Simulation summary

formula	space group	system	functional	frequency below which heat is carried (50%) [cm-1]	frequency below which heat is carried (90%) [cm-1]
Ba2ZnBiAs	P21/m	at 300 K	r2SCAN+rVV10	29	72
Mg₄MnO₅	C2/m, no. 12	absolute temperature 600 K	r2SCAN+U	114	367
MgNiO₉Ti₃Zn	P3, no. 143	absolute temperature 300 K	r2SCAN+U	77	154
Ba₂N₃W	P1̄, no. 2	absolute temperature 300 K	r2SCAN	44	115